Simulation summary

1. Sr2TiGeO6 in Fm-3m: r²SCAN enthalpy of formation -3.0 eV per atom
2. La4BiTe2Se in P2/m: r²SCAN+rVV10 G-modulus 31.3 GPa, Young's modulus E 80.2 GPa, Poisson's ratio (μ) 0.28, theoretical density 6.91 g/cm3, bulk modulus 61.3 GPa, universal anisotropy index (5G_V/GR + KV/KR − 6) 2.8
3. La5NS4 in R-3m: r²SCAN average volume per atom 24 A^3/atom
4. LaMg14Al in P-6m2: r²SCAN ρλ product along the least favorable axis 30.5 ×10⁻¹⁶ Ω m²
5. BaSnTeO6 in P312, 119Sn Mössbauer spectrum: r²SCAN Sn IS vs. CaSnO3 or SnO2 0.15 mm/s, quadrupole splitting (QS) at the Sn site -0.43 mm/s, principal EFG component Vzz at the Sn site 5.18 ×10²¹ V/m², EFG asymmetry parameter η at the Sn site 0.00
6. RbNa3WO5 in C2/m: r²SCAN average volume of rubidium atoms by Bader partitioning 23.9 Å3, average volume of sodium atoms by Bader partitioning 8.7 Å3, average volume of tungsten atoms by Bader partitioning 10.4 Å3, average volume of oxygen atoms by Bader partitioning 17.9 Å3
7. TlPbO(AsO4) in C2/c: r²SCAN enthalpy of formation -1.2 eV per atom
8. CsCdZnF6 in Imma: HSE06 calculated band gap in one spin channel 6.62 eV
9. UO2Br2·3H2O in P21/c: r²SCAN+rVV10 enthalpy of formation -1.6 eV per atom; vs lab value: UO2Br2(H2O)3 (phase not stated): formation enthalpy = -2058 kJ/mol, or -1.5236 eV/atom (298.15 K, solution calorimetry)
10. Li2ZnSi in P63/mmc: r²SCAN interband part of Im ε(ω) at a photon energy of 3 eV 24, interband part of Im ε(ω) at a photon energy of 5 eV 7.8
11. ordered LiCd0.5Zn0.5F3 in R3: r²SCAN enthalpy of formation -2.8 eV per atom
12. Sc2IrCuGa4 in Amm2: r²SCAN abs. cross section per particle volume (small sphere in water, 400–700 nm) 14 μm²/μm³, abs. cross section per particle volume (small sphere in water, 700–1350 nm) 5.2 μm²/μm³
13. Ti2Ni2Ir2ZnAl in P-4m2: r²SCAN L* value 78, color coordinate a* 0.00, b* coordinate in CIELAB colour space 1, chroma (C*ab) 1
14. La3AgAl3Ge2 in P-62m: r²SCAN interband part of Im ε(ω) at a photon energy of 3 eV 17, interband part of Im ε(ω) at a photon energy of 5 eV 7.0
15. IrPdSb in P21/m: r²SCAN L* value 80, color coordinate a* -3, b* coordinate in CIELAB colour space 2, chroma (C*ab) 4
16. LiCd2InSe4 in Cm: r²SCAN+rVV10 energy separation between the two highest valence bands 0.02 eV
17. C15H13ClI2N2O3 in P-1: r²SCAN+rVV10 carbon 2p occupation number per atom 2.6, centre of gravity of the occupied C 2p states with respect to the top of the valence band -5.34 eV, hydrogen 1s occupation number per atom 0.6, centre of gravity of the occupied H 1s states with respect to the top of the valence band -6.25 eV, oxygen 2p occupation number per atom 4.6, centre of gravity of the occupied O 2p states with respect to the top of the valence band -4.36 eV
18. Pd2SnTe in P-6m2: r²SCAN (remark: metallic, and in good metals electrons carry most of the heat) ratio of bulk to shear moduli (K/G) 3.32, longitudinal sound velocity vL 4.06 km s⁻¹, S-wave velocity VS 1.88 km s⁻¹, mean acoustic wave velocity 2.12 km s⁻¹, Debye temperature θD 229 K, amorphous limit of the lattice thermal conductivity 0.57 W/mK
19. Ta4W3 in R-3m: r²SCAN nearest-neighbour Ta–Ta distance 2.76 Å, Ta–W nearest-neighbor distance 2.79 Å
20. CaAu2Cl8 in C2/c: r²SCAN+rVV10 principal EFG component Vzz at the Ca site 0.81 ×10²¹ V/m², EFG asymmetry parameter η at the Ca site 0.02, magnitude of the Ca quadrupole coupling constant 0.800 MHz, Ca NQR frequency ν_NQR (highest line) 0.171 MHz
21. C12H22CdN4O14 in P-1: r²SCAN+rVV10 average volume of nitrogen atoms by Bader partitioning 13.5 Å3, average volume of hydrogen atoms by Bader partitioning 3.0 Å3, average volume of cadmium atoms by Bader partitioning 15.5 Å3, average volume of carbon atoms by Bader partitioning 7.0 Å3, average volume of oxygen atoms by Bader partitioning 17.4 Å3
22. Nb2MnCo3 in P63/mmc: r²SCAN d ln M/d ln V 2.85, bulk modulus 157 GPa
23. Y4Pd3Cu in Pmm2: r²SCAN bulk modulus K 84 GPa
24. TlBa2YO5 in Cmc21: r²SCAN calculated SOC-corrected minimum direct gap 1.54 eV
25. Zr6RhZn5 in Immm: r²SCAN average volume of zirconium atoms by Bader partitioning 16.2 Å3, average volume of rhodium atoms by Bader partitioning 24.6 Å3, average volume of zinc atoms by Bader partitioning 19.5 Å3
26. CuAl in P4/mmm: r²SCAN density of electronic states at εF 0.27 per eV per atom
27. TlLuSiS4 in P212121: r²SCAN thallium 6s occupation number per atom 1.9, centre of gravity of the occupied Tl 6s states with respect to the top of the valence band -3.74 eV, thallium 6p occupation number per atom 0.7, lutetium 5d occupation number per atom 1.8, lutetium 4f occupation number per atom 14, centre of gravity of the occupied Lu 4f states with respect to the top of the valence band -3.88 eV
28. MgSc2HfS6 in R3: r²SCAN pressure derivative of the band gap -18.3 meV/GPa, calculated band-gap deformation potential dE_g/d ln V 1.54 eV, calculated direct band gap deformation potential ∂Eg,dir/∂ln V 1.15 eV, bulk modulus 84.1 GPa
29. NiCrV4O12 in P1: r²SCAN+U local magnetic moment on Ni -1.68 Bohr magnetons, local magnetic moment on Cr 2.42 Bohr magnetons
30. Ba3Pt2Sn4 in C2/m: r²SCAN total DOS at the Fermi energy calculated with SOC 0.48 per eV per atom
31. lacunar spinel GaNb4Se8: r²SCAN principal EFG component Vzz at the Ga site 0.00 ×10²¹ V/m², principal EFG component Vzz at the Nb site 2.11 ×10²¹ V/m², EFG asymmetry parameter η at the Nb site 0.00, magnitude of the Nb quadrupole coupling constant 16.3 MHz, Nb NQR frequency ν_NQR (highest line) 2.72 MHz
32. Sr4CrMoO8 in C2/m: r²SCAN+U elastic stiffness constant C46 -3.5 GPa